| compound | space group | case | functional | theoretical band gap [eV] |
|---|---|---|---|---|
| MgCd₂Hg₂Te₅ | Imm2 | - | DFT (PBEsol) | 0.29 |
| Ba4SeTe3 | Pmmm | -2.4% biaxial strain in the (001) plane, other dimensions held | r2SCAN+D4 | 1.86 |
| Cu₂ZnSiSTe₃ | Cm | - | r2SCAN meta-GGA | 0.57 |
| Rh₅Sn₃ | Cmmm | - | AM05 | 0.00 |
| Sn₂AsSe | R3̄m | in the Sn₂AsTe lattice | DFT-LDA | 0.00 |
| Al₄P₂AsSb | P3m1 | - | M06-2X | 3.10 |
| ZrPtS₂Se₂ | P3m1 | - | MS2 | 0.42 |
| alpha-NSe | - | under an applied pressure of 0.5 GPa | HSE12s | 2.71 |